Computed values

4H-SiC [P6_3mc], Rh_i defect, N↑ − N↓ equivalent to 1 μB at q = 0 and 0 μB at q = -1 by HISS (remark: other motions may carry the capture; the carrier changes its orbital on the way; such barriers missed their lab check, and real ones can be far lower) -> Marcus capture barrier (electron capture at charge 0) 0.27 eV
bare TiN(100), reaction MoOF4 → MoOF3* + F* at a full inhibitor layer of acetylacetone (enol) (bound by Hacac → C5H7O2* + ½ H2; 3.4 per nm²), less one molecule per cell,, 1.78 nm² cell by r2SCAN+rVV10 (remark: not checked against measurements) -> activation barrier (from the adsorbed state) 0.09 eV
the reaction MoO(OH)Cl2* + H* → MoOCl2* + H2O* on Mo(321) by harmonic transition-state theory on r2SCAN+rVV10//rev-vdW-DF2 (remark: the same calculation in rev-vdW-DF2 missed its lab check on barriers; only an estimate, as no saddle converged; further bonds break past the saddle) -> log10 of the forward rate constant in s⁻¹ (200 °C, per site at unit coverages) -6.1, log10 of the forward rate constant in s⁻¹ (300 °C, per site at unit coverages) -2.5, log10 of the forward rate constant in s⁻¹ (400 °C, per site at unit coverages) 0.0, log10 of the backward rate constant in s⁻¹ (300 °C, per site at unit coverages) 10.2
AlEt3 adsorbed on α-cristobalite SiO2(101) with 4.9 single silanols per nm², adsorbed as the whole molecule, 0.61 per square nanometre by r2SCAN+rVV10 (remark: this method missed its lab check; counts from the monomer, though the vapour can be largely dimers) -> adsorption energy (negative if bound) -1.34 eV
initially bare GaN(10-10), after adsorbing 6.1 HF per nm², 0.99 nm² cell by rev-vdW-DF2//r2SCAN+rVV10 -> shift of the vacuum level from the unmodified surface (against the potential deep in the slab) 1.81 eV
rutile TiO2 with 2 Ti replaced by Ga and 2 interstitial lithium in a supercell of 8 formula units, most favorable arrangement found, C2 symmetry, no external stress by r2SCAN+rVV10 (remark: not checked against measurements; functionals give different forms of the rutile cell) -> share of O in the valence band edge 0.98, share of Ti in the conduction band edge 0.79, share of Ga in the conduction band edge 0.11, share of O in the conduction band edge 0.10
the gas-phase dissociation Sn(O)Me2⁺ → SnMe2⁺ + O by ωB97M-V//ωB97X-D3(BJ) (remark: not checked against measurements; the ion is at best metastable) -> dissociation energy at 0 K 3.08 eV
beta-Si3N4, P_N defect, N site in a shell of 3 Si, mean radius 1.73 Å, charge states +2 and +1 with net moments of 0 μB and 1 μB respectively by HISS (remark: one charge is never the lowest (negative U); such barriers missed their lab check, and real ones can be far lower) -> Marcus capture barrier (electron capture at charge +2) 0.73 eV, classical capture barrier from the configuration-coordinate curves (hole capture at charge +1) 0.03 eV, Marcus capture barrier (hole capture at charge +1) 0.00 eV
an adlayer of SiCl on Si-terminated CoSi2(111), 1.12 nm² cell by r2SCAN+rVV10//rev-vdW-DF2 (remark: not checked against measurements; the surface itself rearranges) -> mean formation energy per adsorbate (11.7 per nm², against SiH4(g), HCl(g) and H2(g)) -0.89 eV
free-standing Hf0.5Zr0.5O2 slab (parent phase: polar orthorhombic Pca21, orientation: (011), cation layers: 8), polar axis: c, ordering: alternate Hf and Zr planes, adsorbates per 37 Å²: 2 OH⁻ on positive face, 2 H⁺ on negative face by HSE06 on r2SCAN+rVV10 geometries (remark: not checked against measurements; sensitive to the arrangement of H; the k-mesh can miss a band edge) -> ionisation energy (polarization's positive face) 6.68 eV, ionisation energy (polarization's negative face) 5.77 eV, electron affinity (polarization's positive face) 2.07 eV, electron affinity (polarization's negative face) 1.16 eV, computed band gap (counting any surface states) 4.61 eV
[Ba(H2O)9]2+ in water, capped square antiprismatic, singlet by B3LYP-D4/C-PCM with no outer waters -> highest harmonic wavenumber 3850 cm-1
one Zr atom on defect-free freestanding single-layer 1T-PtS2 by r2SCAN+rVV10 (remark: this method missed its lab check) -> binding energy (at its deepest site, against the free atom, positive if bound) 7.69 eV, energy relative to the free atom (at the transition state for passing through) -4.74 eV, energy relative to bulk Zr (at its deepest site) -1.73 eV, energy relative to bulk Zr (at the transition state for passing through) 1.22 eV
In-Ga-Zn oxide (amorphous, 4:1:1 metal atomic ratio), In atom (bonded to 5 O at 2.04 to 2.24 Å), melt-quench model no. 3, without defects by r2SCAN with semicore states (remark: such values missed their lab check, which had only other elements; a learned potential made the glass) -> quadrupole coupling C_Q of ¹¹⁵In 252 MHz
Lu-doped layered hexagonal GaN (8.33% of cation sites, layers held flat), epitaxially strained to the (0001) plane of the wurtzite phase at -3% biaxial strain, single Ga44Lu4N48 SQS by r2SCAN (remark: not checked against measurements) -> lattice constant a 3.131 Å, lattice constant c 5.954 Å
clean Ru(0001), reaction [C5H6O2]H* + Ru(dmpd)2 → [C5H6O2]Ru(dmpd)* + Hdmpd (Ru(dmpd)2 = bis(2,4-dimethylpentadienyl)ruthenium) at a full inhibitor layer of acetylacetone (enol) (bound by Hacac → C5H7O2* + ½ H2; 2.5 per nm²), 1.57 nm² supercell, gas pressure 10 Pa by transition-state theory on rev-vdW-DF2//r2SCAN+rVV10 (remark: not checked against measurements; with estimated vibrations) -> log10 of the rate constant of the reaction from the adsorbed state in s⁻¹ (250 °C) -5.2
Al3V [I4/mmm], substitutional Al on the V sublattice paired with a single V vacancy, Al3Ti-type structure by RPBE (remark: not checked against measurements; uses lower magnetic states in which it wasn't relaxed) -> binding energy (positive if they attract) (V vacancy and Al on V's site) 0.10 eV